Formula  Symmetry  System  Theory  Remark  Result
HfO<sub>2</sub>  No. 29  Ag at an interstitial site (Ag<sub>i</sub>)  DFT (r2SCAN)  the spin is unsure; a lower state may be missing  unpaired electrons (charge +3) 0.0; unpaired electrons (charge +2) 1; unpaired electrons (charge +1) 0.0; unpaired electrons (charge -1) 0.0; local moment on the Ag atom (charge +2, in its PAW sphere) 0.36 μB
amorphous MoO<sub>3</sub> with 4.1 OH/nm² (model of the native oxide on Mo)  -  reaction O-H* + Ru(dmbd)(CO)3 → O-Ru(CO)3(dmbd·H)* (Ru(dmbd)(CO)3 = tricarbonyl(2,3-dimethylbutadiene)ruthenium), 1.46 nm² supercell, gas pressure 10 Pa  transition-state theory on rev-vdW-DF2//r²SCAN+rVV10  this method missed its lab check on sticking probabilities; a lower path may exist; a structure isn't fully relaxed; an electron probably moves on adsorption; one patch of a glass that a learned potential made; the path was followed in a higher electronic state; the product can fall back, so it assumes a further step that takes 1 s  log10 of the net rate per site in s⁻¹, ignoring competing reactions (150 °C) -4.9; log10 of the net rate per site in s⁻¹, ignoring competing reactions (250 °C) -6.8; log10 of the net rate per site in s⁻¹, ignoring competing reactions (350 °C) -8.1; log10 of the net rate per site in s⁻¹, ignoring competing reactions (450 °C) -9.0
a-SiO<sub>2</sub> slab with 4.1 surface OH per nm²  -  reaction O-[C4H12NSi]* + MoCp2H2 → O-MoH(C5H5)2* + [C4H12NSi]H (MoCp2H2 = bis(cyclopentadienyl)dihydridomolybdenum) at a full inhibitor layer of bis(dimethylamino)dimethylsilane (bound by SiMe2(NMe2)2 + H* → SiC4H12N* + C2H7N; 2.1 per nm²), in-plane cell area 1.45 nm²  ωB97M-V//r²SCAN+rVV10  not checked against measurements; from a constrained structure, not a true saddle; one patch of a glass that a learned potential made; the slab has a lower form  transition-state energy (relative to the separated reactants) 3.08 eV; activation barrier (from the adsorbed state) 3.98 eV
Si  -  vacancy–In complex (VSi–InSi), charge -1, spin 1, about D3d symmetry, nucleus: In with 6 Si at 2.83 to 2.85 Å, part of the defect, 2.83 Å from the atom with the most spin  PBEsol on HSE06 geometries  -  net spin on the atom (in its Voronoi cell) 0.023 electrons
CuAu<sub>3</sub>  No. 221  geometry optimized at the r²SCAN level  PBEsol + Boltzmann transport with a constant mean free path  the same calculation in r2SCAN missed its lab check  ordinary weak-field Hall coefficient at 295 K (negative if electron-like) -0.671 ×10⁻¹⁰ m³/C
non-crystalline InGaZnO<sub>4</sub> formed by cooling at 270 kelvin per picosecond  -  O atom (bonded to 3 Ga; 2.66 Å from the defect) at interstitial H (charge -1; as a hydroxyl; nearest metals Ga at 2.5 Å, Zn at 2.6 Å, Ga at 2.6 Å, In at 2.8 Å and Ga at 3.0 Å)  LAK on r²SCAN geometries  such values missed their lab check; a learned potential made the glass; metals trap two of the electrons, and in HSE06 such forms are almost never as stable as charge +1; includes a lasting rearrangement of the glass  quadrupole coupling C_Q of ¹⁷O 4.95 MHz
amorphous form of Ga<sub>2</sub>O<sub>3</sub>  -  O atom (bonded to 3 Ga; to 4 Ga without the defect; 3.31 Å from the defect) at interstitial H (charge +1; as a hydroxyl; nearest metals Ga at 2.4 Å, Ga at 2.5 Å, Ga at 2.6 Å, Ga at 2.7 Å and Ga at 3.2 Å)  DFT (r2SCAN)  not checked against measurements; a learned potential made the glass; without the cell's charged background, about 0.2 eV higher per unit of positive charge; with the core hole its sign may differ  initial-state O 1s binding-energy shift (relative to its element's mean in the defect-free film) -0.64 eV; initial-state O 1s binding-energy shift (relative to the same atom without the defect) -0.24 eV
AlSb  No. 216  anti-phase boundary on the (110) plane, in-plane biaxial strain of +2% (positive = tensile)  DFT (r2SCAN)  -  expansion normal to the fault 0.053 Å